Calculated properties

Task: estimate the DFT (PBEsol) result for Sc2LuAlO6 in P-6m2 (-3% uniaxial strain along [0001]).
Answer: lattice parameter a 3.450 angstrom, length of lattice vector c 11.38 angstrom, calculated density 5.488 g/cc, mean NN distance 1.995 angstrom, min. Al–1NN distance 1.771 angstrom and longest Al–neighbour distance in the first coordination sphere 1.992 angstrom

Q: What does HSE06@PBE give for Zn3CdMg2O6 in Cm, monoclinic (under uniaxial strain of -0.75% in the [001] direction)?
A: The calculated bandgap is 2.82 eV.

Q: What does DFT (PBEsol) give for Zr3Si3N8 in Pm, monoclinic (remark: doubtful)?
A: The hole effective mass (harmonic mean over directions) is 1.619 m_e.

Q: What does r2SCAN+D3(BJ) give for ZnK2SiH8 in P3m1, trigonal?
A: The electron band mass is 0.88 m_e.

Q: What does PET-OMat-S (machine-learned potential) give for MoTa5N6 in P-6m2, hexagonal?
A: The heat of formation is -1.05 eV per atom.

Q: What does HSE06@PBE give for La2MgS4 in Fd-3m, cubic?
A: The calculated direct band gap is 2.633 eV.

Task: estimate the revPBE result for AlVO3 in R-3, rhombohedral.
Answer: net magnetic moment μ 0.40 μB per atom

Q: What does DFT (PBEsol) give for Al6Co2RhRu3 in Cm, monoclinic (-2.4% (001) biaxial strain)?
A: The atomic volume is 12.2 Å^3/atom.

Task: estimate the MACE-MPA-0 (machine-learned potential) result for Hf4C3N in Pm-3m, cubic.
Answer: compression modulus 304 GPa

Q: What does PBE+D3 give for Janus SnSSe in P3m1, trigonal (under uniaxial strain of +3.6% in the [11-20] direction)?
A: The atomic volume is 25.3 Å^3/atom.

Q: What does DFT (PBEsol) give for ZnCdGaAl3O8 in R3m (+0.75% biaxial strain in the (0001) plane)?
A: The lattice parameter a is 5.886 angstrom, the length of lattice vector c is 14.46 angstrom, the calculated density is 5.241 g/cc, the mean NN distance is 1.950 angstrom, the min. Ga–1NN distance is 1.982 angstrom and the longest Ga–neighbour distance in the first coordination sphere is 2.019 angstrom.

Q: What does PET-OMAD-S (machine-learned potential) give for cubic perovskite strontium stannate?
A: The polycrystalline longitudinal elastic wave velocity vl is 6.599 km/s, the shear sound speed (polycrystalline) is 3.811 km/s and the Debye temperature derived from elastic moduli is 530.7 K.